{"compound": "PdPt3Si4 (palladium platinum silicide)", "space_group": "Pm, no. 6", "method": "DFT (r2SCAN)", "ΔEf [eV per atom]": -0.65}
{"compound": "CuPt-ordered GaP0.5As0.5", "method": "DFT (r2SCAN)", "ΔEf [eV per atom]": -0.48}
{"compound": "wolframite-type scandium tantalate", "method": "RPA@r2SCAN", "ΔEf [eV per atom]": -3.45}
{"compound": "Sr4Zn4Bi3AsF4", "space_group": "I4mm, no. 107", "method": "DFT (PBEsol)", "ΔEf [eV per atom]": -1.73}
{"compound": "Mg2RhSi", "space_group": "P63/mmc", "method": "r2SCAN+SOC", "remark": "doubtful: it includes the strain energy of another functional's geometry", "ΔEf [eV per atom]": -0.58}
{"compound": "ordered Cd0.5Zn0.5PbAs2", "space_group": "I-4, no. 82", "method": "DFT (PBEsol)", "ΔEf [eV per atom]": 0.05}
{"compound": "La2YSc intermetallic", "space_group": "R3m, no. 160", "method": "SevenNet-0 (machine-learned potential)", "ΔEf [eV per atom]": 0.06}
{"compound": "NbMoCr2C2 (niobium molybdenum chromium carbide)", "space_group": "P4mm, no. 99", "method": "TM", "remark": "doubtful: it includes the strain energy of another functional's geometry", "ΔEf [eV per atom]": -0.20}
{"compound": "ordered Hf0.5Ti0.5Si2", "space_group": "F222, no. 22", "method": "PET-OMAD-S (machine-learned potential)", "ΔEf [eV per atom]": -0.61}
{"compound": "SrInP (strontium indium phosphide)", "space_group": "Pnma, no. 62", "method": "DFT (PBEsol)", "ΔEf [eV per atom]": -0.74}
{"compound": "Y2Sc6Sb3As5", "space_group": "Imm2", "method": "DFT (r2SCAN)", "ΔEf [eV per atom]": -1.41}
{"compound": "LaSO", "space_group": "Cmce", "method": "PBEsol+D3(BJ)", "remark": "doubtful: it includes the strain energy of another functional's geometry", "ΔEf [eV per atom]": -2.85}
{"compound": "Pb2OF2", "space_group": "P42/nmc", "method": "r2SCAN+rVV10", "ΔEf [eV per atom]": -2.07}
{"compound": "Ag5AuCu10 intermetallic", "space_group": "Immm, no. 71", "method": "PET-MAD-S 1.6 (machine-learned potential)", "ΔEf [eV per atom]": 0.09}
{"compound": "MgZr2Ir3 intermetallic", "space_group": "P4/mmm, no. 123", "method": "DFT (PBEsol)", "ΔEf [eV per atom]": -0.71}
{"compound": "TaTiCo4Al10", "space_group": "C2/m", "method": "hybrid DFT (HSE06)", "ΔEf [eV per atom]": -0.03}